First-principles data

HSE06@PBE gives the SnPbSeTe(11-20) surface [R3m] (slab thickness = 8.8 Å) a calculated smallest direct gap of 1.200 eV.

r2SCAN predicts that Cd6SeSTe4 [Cm] has an electron effective mass of 0.10 m_e.

PBEsol gives the Al2La2I(11-20) surface [P6_3/mmc] (slab thickness = 6.5 Å) a density of states within about 0.2 eV of the Fermi level of 0.911 states/eV per atom.

PBE gives a neutral Te vacancy (VTe) (site 3 of 4) in hexagonal GeSb4Te7 (36-atom cell, μi = μi(pure element)) a formation energy of 1.37 eV.

rigid-ion Morse (force field) gives Si3GeO8 [C2] a volume of 14.5 Å³/atom.

rev-vdW-DF2 gives a 2D slab of SnHfSe2Te2 [Pm] (1 ML) (remark: doubtful) a density of states within about 0.2 eV of the Fermi level of 0.248 states/eV per atom.

PBE predicts that the Pd3B(001) surface [Pnma] (slab thickness = 7.2 Å) has a work function of 4.80 eV.

PBEsol gives the NbTiC2(10-10) surface [R-3m] (slab thickness = 5.4 Å) a density of states within about 0.2 eV of the Fermi level of 0.620 states/eV per atom.